First-principles data

Compound  Case  Functional  Remark  Result
amorphous InGaZnO4 of low density (5.24 g/cm³)  O atom (bonded to 1 Ga and 3 Zn; 2.95 Å from the defect) at interstitial H (charge +1; as a hydroxyl; nearest metals Ga at 2.5 Å, Zn at 2.7 Å, In at 2.9 Å, Ga at 3.0 Å and In at 3.0 Å)  r2SCAN meta-GGA  not checked against measurements; a learned potential made the glass; without the cell's charged background, about 0.2 eV higher per unit of positive charge; with the core hole its sign may differ  initial-state O 1s binding-energy shift (relative to its element's mean in the defect-free film) 0.46 eV; initial-state O 1s binding-energy shift (relative to the same atom without the defect) 0.14 eV
amorphous 1:1:2 indium-gallium-zinc oxide  O atom (bonded to 4 In; 3.47 Å from the defect) at interstitial H (charge +1; as a hydroxyl; nearest metals Zn at 2.2 Å, Zn at 2.5 Å, Zn at 2.5 Å, In at 2.7 Å and Zn at 3.1 Å)  r2SCAN meta-GGA  not checked against measurements; a learned potential made the glass; without the cell's charged background, about 0.2 eV higher per unit of positive charge; with the core hole its sign may differ  initial-state O 1s binding-energy shift (relative to its element's mean in the defect-free film) 0.27 eV; initial-state O 1s binding-energy shift (relative to the same atom without the defect) 0.14 eV
amorphous 2:1:2 indium-gallium-zinc oxide  O atom (bonded to 2 In and 1 Zn; 2.72 Å from the defect) at interstitial H (charge -1; as a hydroxyl; nearest metals Zn at 2.3 Å, In at 2.5 Å, Zn at 2.5 Å, In at 2.6 Å and Ga at 2.7 Å)  r2SCAN meta-GGA  not checked against measurements; a learned potential made the glass; it may ionize in a larger cell; metals trap two of the electrons, and in HSE06 such forms are almost never as stable as charge +1; includes a lasting rearrangement of the glass; without the cell's charged background, about 0.2 eV higher per unit of positive charge; with the core hole its sign may differ  initial-state O 1s binding-energy shift (relative to its element's mean in the defect-free film) -0.56 eV; initial-state O 1s binding-energy shift (relative to the same atom without the defect) -0.06 eV
amorphous 3:2:1 indium-gallium-zinc oxide  O atom (bonded to 3 In and 1 Zn; 3.94 Å from the defect) at an O vacancy holding two H (charge +2; as one H on metal and a hydroxyl; the missing O was bonded to 2 In and 1 Zn; nearest metals In at 1.9 Å, Zn at 2.3 Å, In at 2.6 Å, Ga at 2.9 Å and Ga at 3.3 Å)  r2SCAN meta-GGA  not checked against measurements; a learned potential made the glass; without the cell's charged background, about 0.2 eV higher per unit of positive charge; with the core hole its sign may differ  initial-state O 1s binding-energy shift (relative to its element's mean in the defect-free film) 0.39 eV; initial-state O 1s binding-energy shift (relative to the same atom without the defect) -0.01 eV
amorphous In-Ga-Zn oxide (In:Ga:Zn = 4:1:1)  O atom (bonded to 2 In, 1 Ga and 1 Zn; 3.25 Å from the defect) at interstitial H (charge +1; as a hydroxyl; nearest metals Ga at 2.4 Å, In at 2.6 Å, In at 2.6 Å, In at 2.9 Å and Ga at 3.2 Å)  r2SCAN meta-GGA  not checked against measurements; a learned potential made the glass; without the cell's charged background, about 0.2 eV higher per unit of positive charge; with the core hole its sign may differ  initial-state O 1s binding-energy shift (relative to its element's mean in the defect-free film) 0.43 eV; initial-state O 1s binding-energy shift (relative to the same atom without the defect) 0.08 eV
amorphous 10:1:1 indium-gallium-zinc oxide  O atom (bonded to 4 In; 3.98 Å from the defect) at interstitial H (charge -1; as H on metal; nearest metals In at 1.9 Å, In at 2.2 Å, In at 2.5 Å, In at 3.4 Å and In at 3.6 Å)  r2SCAN meta-GGA  not checked against measurements; a learned potential made the glass; usually not the lowest form at this charge; includes a lasting rearrangement of the glass; without the cell's charged background, about 0.2 eV higher per unit of positive charge; with the core hole its sign may differ  initial-state O 1s binding-energy shift (relative to its element's mean in the defect-free film) 0.02 eV; initial-state O 1s binding-energy shift (relative to the same atom without the defect) 0.07 eV
amorphous 5:1:3 indium-gallium-zinc oxide  O atom (neighbours Zn at 1.96 Å (which has 4 O), Zn at 2.09 Å (5 O), In at 2.16 Å (6 O), In at 2.18 Å (6 O)), defect-free, quenched sample 1  r2SCAN meta-GGA  not checked against measurements; a learned potential made the glass  initial-state O 1s binding-energy shift (relative to its element's mean in the defect-free film) 0.15 eV
amorphous 1:3:6 indium-gallium-zinc oxide  O atom (bonded to 1 Ga and 3 Zn; 3.11 Å from the defect) at an O vacancy holding one H (charge -1; as H on metal; the missing O was bonded to 2 Ga and 2 Zn; nearest metals Ga at 1.3 Å, Zn at 1.8 Å, Zn at 2.0 Å, Zn at 3.1 Å and Ga at 3.6 Å)  r2SCAN meta-GGA  not checked against measurements; a learned potential made the glass; metals trap two of the electrons, and in HSE06 such forms are almost never as stable as charge +1; includes a lasting rearrangement of the glass; without the cell's charged background, about 0.2 eV higher per unit of positive charge; with the core hole its sign may differ  initial-state O 1s binding-energy shift (relative to its element's mean in the defect-free film) 0.23 eV; initial-state O 1s binding-energy shift (relative to the same atom without the defect) 0.24 eV
amorphous 4:2:3 indium-gallium-zinc oxide  O atom (bonded to 3 In and 1 Zn; 3.37 Å from the defect) at an O vacancy (charge +2; the missing O was bonded to 2 In, 1 Ga and 1 Zn; nearest metals Ga at 2.0 Å, In at 2.1 Å, In at 2.5 Å, Zn at 2.6 Å and Zn at 3.2 Å)  r2SCAN meta-GGA  not checked against measurements; a learned potential made the glass; without the cell's charged background, about 0.2 eV higher per unit of positive charge; with the core hole its sign may differ  initial-state O 1s binding-energy shift (relative to its element's mean in the defect-free film) -0.22 eV; initial-state O 1s binding-energy shift (relative to the same atom without the defect) 0.11 eV
amorphous 1:1:4 indium-gallium-zinc oxide  O atom (bonded to 1 In and 3 Zn; 3.90 Å from the defect) at an O vacancy (charge +2; the missing O was bonded to 1 Ga and 3 Zn; nearest metals Zn at 2.2 Å, Zn at 2.4 Å, Ga at 2.4 Å, Zn at 2.6 Å and Ga at 3.1 Å)  r2SCAN meta-GGA  not checked against measurements; a learned potential made the glass; without the cell's charged background, about 0.2 eV higher per unit of positive charge; with the core hole its sign may differ  initial-state O 1s binding-energy shift (relative to its element's mean in the defect-free film) 0.09 eV; initial-state O 1s binding-energy shift (relative to the same atom without the defect) 0.18 eV
a-In-Zn-O (cation ratio In:Zn = 1:1)  O atom (bonded to 2 In and 1 Zn; 3.60 Å from the defect) at an O vacancy (charge 0; the missing O was bonded to 3 In; nearest metals In at 1.8 Å, In at 1.9 Å, In at 2.7 Å, Zn at 3.0 Å and Zn at 3.3 Å)  r2SCAN meta-GGA  not checked against measurements; a learned potential made the glass; with the core hole its sign may differ  initial-state O 1s binding-energy shift (relative to its element's mean in the defect-free film) -0.16 eV; initial-state O 1s binding-energy shift (relative to the same atom without the defect) -0.23 eV
Ga<sub>2</sub>O<sub>3</sub> in the amorphous phase  O atom (bonded to 3 Ga; 3.38 Å from the defect) at an O vacancy holding two H (charge +2; as one H on metal and a hydroxyl; the missing O was bonded to 3 Ga; nearest metals Ga at 1.8 Å, Ga at 1.9 Å, Ga at 2.4 Å, Ga at 3.1 Å and Ga at 3.5 Å)  r2SCAN meta-GGA  not checked against measurements; a learned potential made the glass; without the cell's charged background, about 0.2 eV higher per unit of positive charge; with the core hole its sign may differ  initial-state O 1s binding-energy shift (relative to its element's mean in the defect-free film) -0.06 eV; initial-state O 1s binding-energy shift (relative to the same atom without the defect) -0.08 eV
amorphous 1:3:2 indium-gallium-zinc oxide  O atom (bonded to 2 Ga and 2 Zn; 3.17 Å from the defect) at an O vacancy (charge 0; the missing O was bonded to 1 In, 1 Ga and 2 Zn; nearest metals Ga at 1.5 Å, Zn at 1.5 Å, Zn at 2.3 Å, In at 2.7 Å and Ga at 3.4 Å)  r2SCAN meta-GGA  not checked against measurements; a learned potential made the glass; with the core hole its sign may differ  initial-state O 1s binding-energy shift (relative to its element's mean in the defect-free film) 0.57 eV; initial-state O 1s binding-energy shift (relative to the same atom without the defect) -0.37 eV
amorphous 3:1:2 indium-gallium-zinc oxide  O atom (bonded to 3 In and 1 Zn; 3.97 Å from the defect) at interstitial H (charge -1; as a hydroxyl; nearest metals Zn at 2.2 Å, In at 2.4 Å, In at 2.6 Å, In at 2.7 Å and Ga at 3.0 Å)  r2SCAN meta-GGA  not checked against measurements; a learned potential made the glass; metals trap two of the electrons, and in HSE06 such forms are almost never as stable as charge +1; without the cell's charged background, about 0.2 eV higher per unit of positive charge; with the core hole its sign may differ  initial-state O 1s binding-energy shift (relative to its element's mean in the defect-free film) 0.18 eV; initial-state O 1s binding-energy shift (relative to the same atom without the defect) -0.04 eV
amorphous In-Ga oxide (In:Ga = 1:1)  O atom (bonded to 3 Ga; 3.50 Å from the defect) at interstitial H (charge +1; as a hydroxyl; nearest metals Ga at 2.4 Å, In at 2.7 Å, In at 2.8 Å, Ga at 3.1 Å and Ga at 3.3 Å)  r2SCAN meta-GGA  not checked against measurements; a learned potential made the glass; without the cell's charged background, about 0.2 eV higher per unit of positive charge; with the core hole its sign may differ  initial-state O 1s binding-energy shift (relative to its element's mean in the defect-free film) 0.44 eV; initial-state O 1s binding-energy shift (relative to the same atom without the defect) -0.03 eV
amorphous Ga-Zn oxide (Ga:Zn = 1:1)  O atom (bonded to 2 Ga and 1 Zn; 2.53 Å from the defect) at an O vacancy holding two H (charge 0; as two H on metals; the missing O was bonded to 2 Ga and 2 Zn; nearest metals Ga at 1.9 Å, Zn at 2.3 Å, Zn at 2.7 Å, Zn at 3.0 Å and Ga at 3.0 Å)  r2SCAN meta-GGA  not checked against measurements; a learned potential made the glass; with the core hole its sign may differ  initial-state O 1s binding-energy shift (relative to its element's mean in the defect-free film) -0.07 eV; initial-state O 1s binding-energy shift (relative to the same atom without the defect) -0.45 eV